YSc3Cu4 (space group Im-3m)
functional: PET-MAD-S 1.6 (machine-learned potential)
Hill shear modulus: 39.63 GPa
Young's modulus (Voigt–Reuss–Hill average): 102.0 GPa
maximum zone-centre phonon frequency ω_max of the modelled cell: 218.1 cm^-1
enthalpy of mixing ΔH_mix from the Pm-3m end members YCu and ScCu: 20.09 meV/atom

MoFePtNi (space group P4mm)
functional: PET-OMat-S (machine-learned potential)
Hill shear modulus: 100.4 GPa
Young's modulus (Voigt–Reuss–Hill average): 261.6 GPa
elastic stiffness constant C11: 400.6 GPa
elastic stiffness constant C12: 81.66 GPa
elastic stiffness constant C13: 177.8 GPa
elastic stiffness constant C33: 308.7 GPa

VNiSi (space group F-43m)
functional: PET-OMat-S (machine-learned potential)
Hill shear modulus: 72.45 GPa
Young's modulus (Voigt–Reuss–Hill average): 188.5 GPa
elastic stiffness constant C11: 237.8 GPa
elastic stiffness constant C12: 118.1 GPa
elastic stiffness constant C44: 82.33 GPa
Poisson's ratio (Voigt–Reuss–Hill average): 0.301

ordered InSe0.5S0.5 (space group P3m1)
functional: r2SCAN+D3(BJ)-ATM
Hill shear modulus: 15.33 GPa
Young's modulus (Voigt–Reuss–Hill average): 38.71 GPa
elastic stiffness constant C11: 74.84 GPa
elastic stiffness constant C12: 25.56 GPa
elastic stiffness constant C13: 11.39 GPa
elastic stiffness constant C33: 29.46 GPa